Simulation summary

Al3PSb2 in P3m1, trigonal; LC-ωPBE; calculated lowest direct band-gap energy E_dir: 5.445 eV
KAgC2 in P4/mmm, tetragonal, biaxial ε∥ = -1.5%, (110) plane; r2SCAN+D3(BJ)-ATM; atomic volume: 22.8 Å³ per atom
CaHSCl in P63mc, hexagonal; GGA-PBEsol; ε∞ (isotropic average): 3.030; zero-frequency electronic refractive index (directional average): 1.741; signed birefringence (nε − nω): -0.108
Bi2O2Se in I4/mmm; AM05; lowest zone-centre optic mode frequency (negative when imaginary): 50.50 cm^-1